| formula | case | method | remark | log10 of the pseudo-first-order rate constant (s⁻¹) for reaction of a free site with the gas at 1 Torr and 300 °C | log10 of the pseudo-first-order rate constant (s⁻¹) for reaction of a free site with the gas at 1 Torr and 400 °C | lg(k/s⁻¹) for passage over the barrier from the adsorbed state at 100 °C | lg(k/s⁻¹) for passage over the barrier from the adsorbed state at 200 °C | lg(k/s⁻¹) for passage over the barrier from the adsorbed state at 300 °C | lg(k/s⁻¹) for passage over the barrier from the adsorbed state at 400 °C |
|---|---|---|---|---|---|---|---|---|---|
| (101) surface of α-cristobalite SiO₂ with 4.9 Q³ silanols per nm² | reaction O-AlEt(OH)* + H2O → O-Al(OH)2* + C2H6 (co-reactant's ligand exchange; following O-H* + AlEt3 → O-AlEt2* + C2H6 and then O-AlEt2* + H2O → O-AlEt(OH)* + C2H6; the grafted Al is bonded to one O and one OH of the surface), 1.63 nm² cell | transition-state theory on r2SCAN+rVV10 | this method missed its lab check on barriers | 0.6 | 0.8 | -3.2 | 0.2 | 2.3 | 3.9 |